1. structurally distorted (100)-oriented cubic TaN with a bare surface, surface Ta atom (bonded to 5 N; 0.7 Å below the surface's top heavy atom; one of 16 alike): r2SCAN ΔSCF on r2SCAN+rVV10 geometries (remark: its lab check passed, but had no case like this; the thin slab distorts; the surface is metastable, as it has a lower form; the slab is probably too thin, so it may be 0.4 eV off) tantalum 4f7/2 core-electron binding energy shift (ΔCEBE) from the same level in the substrate -0.18 eV, Ta 4f7/2 core-level shift excluding final-state screening, relative to the same line of the substrate -0.31 eV, final-state relaxation term in BE(Ta 4f7/2) − BE(substrate Ta 4f7/2) 0.13 eV